First-principles data

rev-vdW-DF2//r2SCAN+rVV10 predicts that the reaction [C4H10O3Si]H* + Hf(NMe2)4 → [C4H10O3Si]Hf(NMe2)3* + HNMe2 (Hf(NMe2)4 = tetrakis(dimethylamido)hafnium) at a full inhibitor layer of butyltrihydroxysilane (bound by Si(nBu)(OH)3 → SiC4H11O3* + ½ H2; 5.1 per nm²), less one molecule per cell, on clean ruthenium (0001) surface (lateral cell area: 1.57 nm²) (remark: not checked against measurements; a product has no bond to the surface, and might desorb; the reference layer relaxed to a lower form) has a ΔE_rxn (separated reactants → adsorbed products) of -0.32 eV and a reaction energy from the separated reactants to the separated products of -0.13 eV.
r2SCAN+rVV10 gives the reaction ZrCl4 → ZrCl3* + Cl* at a full inhibitor layer of aniline (bound by aniline → C6H6N* + ½ H2; 2.7 per nm²) on bare W(110) (1.48 nm² cell) (remark: not checked against measurements) a ΔE_rxn (separated reactants → adsorbed products) of -1.37 eV.
r2SCAN+rVV10 predicts that the reaction O-H* + MoO2Cl2 → O-MoO2Cl* + HCl at a full inhibitor layer of trimethoxy(phenyl)silane (bound by SiPh(OMe)3 + H* → SiC8H11O2* + CH4O; 1.8 per nm²), less one molecule per cell, on a-Al₂O₃ with an OH site density of 7.2 sites/nm² (lateral cell area: 1.11 nm²) (remark: not checked against measurements; one patch of a glass that a learned potential made; the slab has a lower form) has a ΔE_rxn (separated reactants → adsorbed products) of -1.08 eV and a reaction energy from the separated reactants to the separated products of -0.77 eV.
r2SCAN+rVV10 gives the reaction O-[C3H9Si]* + MoCl5 → O-MoCl4* + [C3H9Si]Cl at a full inhibitor layer of (dimethylamino)trimethylsilane (bound by SiMe3(NMe2) + H* → SiC3H9* + C2H7N; 2.7 per nm²), less one molecule per cell, on native oxide of molybdenum, modeled as amorphous MoO₃ with 4.1 OH per nm² (lateral cell area: 1.46 nm²) (remark: not checked against measurements; a product has no bond to the surface, and might desorb; a surface atom is drawn up, over an unknown barrier; its electronic state is in doubt; may be too low, as electrons probably enter the slab's coarsely sampled conduction band; one patch of a glass that a learned potential made; other bonds change too) a ΔE_rxn (separated reactants → adsorbed products) of -0.01 eV and a reaction energy from the separated reactants to the separated products of 0.45 eV.
r2SCAN+rVV10 gives the reaction SiMe2(nOct)(NMe2) → SiMe2(nOct)* + NMe2* (SiMe2(nOct)(NMe2) = (dimethylamino)dimethyl(octyl)silane) on pristine (100) surface of TiN (lateral cell area: 1.78 nm²) (remark: not checked against measurements) a reaction energy to the adsorbed products relative to the separated reactants (annealed surface) of -1.13 eV.
HSE06-D3(BJ)//r2SCAN+rVV10 gives the reaction O-H* + Hf(NMe2)4 → O-Hf(NMe2)3* + HNMe2 (Hf(NMe2)4 = tetrakis(dimethylamido)hafnium) at a full inhibitor layer of dichlorodimethylsilane (bound by SiMe2Cl2 + H* → SiC2H6Cl* + HCl; 3.3 per nm²) on a-HfO₂ with an OH site density of 6.7 sites/nm² (lateral cell area: 1.19 nm²) (remark: not checked against measurements; a surface atom is drawn up, over an unknown barrier; one patch of a glass that a learned potential made) a ΔE_rxn (separated reactants → adsorbed products) of 0.90 eV and a reaction energy from the separated reactants to the separated products of 1.25 eV.
rev-vdW-DF2//r2SCAN+rVV10 gives the reaction CoCp(CO)2 → Co(C5H5)(CO)* + CO* (CoCp(CO)2 = dicarbonyl(cyclopentadienyl)cobalt) on bare Co(0001) (0.84 nm² cell) (remark: not checked against measurements) a ΔE_rxn (separated reactants → adsorbed products) of -2.72 eV.
r2SCAN+rVV10 gives the reaction MoO2Cl2 → MoO2Cl2* (in which the surface's Ge-Ge bond parts) on Ge(100)-(2×1), with one H on each dimer atom (1.28 nm² cell) (remark: not checked against measurements) a reaction energy to the adsorbed products relative to the separated reactants (annealed surface) of -0.50 eV.
optB88-vdW//r2SCAN+rVV10 gives the reaction [C2H3O2]* + CoCp(CO)2 → [C2H3O2]Co(C5H5)(CO)* + CO (CoCp(CO)2 = dicarbonyl(cyclopentadienyl)cobalt) at a full inhibitor layer of acetic acid (bound by AcOH + OH* → C2H3O2* + H2O; 3.4 per nm²), less one molecule per cell, on a-SiO₂ with an OH site density of 4.1 sites/nm² (lateral cell area: 1.45 nm²) (remark: not checked against measurements; a structure isn't fully relaxed; one patch of a glass that a learned potential made; the slab has a lower form) a reaction energy from the separated reactants to the separated products of 1.00 eV.
ωB97M-V//r2SCAN+rVV10 predicts that the reaction HfCl4 → HfCl3* + Cl* at a full inhibitor layer of butanethiol (bound by BuSH + OH* → C4H9S* + H2O; 5.8 per nm²) on hydroxyl-covered hexagonal La₂O₃(0001) (OH coverage 10.0 nm⁻²) (lateral cell area: 1.20 nm²) (remark: not checked against measurements; includes a rearrangement of the surface; other bonds change too; the inhibitors move aside, over an unknown barrier; the slab has a lower form; the surface has many forms, and lower ones may exist) has a ΔE_rxn (separated reactants → adsorbed products) of 0.88 eV.
r2SCAN+rVV10 gives the reaction [C4H9S]* + AlH3(NMe3) → [C4H9S]AlH3* + NMe3 (AlH3(NMe3) = trihydrido(trimethylamine)aluminium) at a full inhibitor layer of butanethiol (bound by BuSH → C4H9S* + ½ H2; 6.1 per nm²) on clean copper (111) surface (lateral cell area: 1.48 nm²) (remark: not checked against measurements) a ΔE_rxn (separated reactants → adsorbed products) of 1.54 eV and a reaction energy from the separated reactants to the separated products of 1.80 eV.
r2SCAN+rVV10 gives the reaction Ru(EtCp)(NC4H4) → Ru(EtCp)* + NC4H4* (Ru(EtCp)(NC4H4) = (ethylcyclopentadienyl)(pyrrolyl)ruthenium) on bare TaN(100) (cubic, distorted) (lateral cell area: 1.54 nm²) (remark: not checked against measurements; a structure isn't fully relaxed; the ideal slab's distortion is peculiar to this cell) a ΔE_rxn (separated reactants → adsorbed products) of -3.65 eV.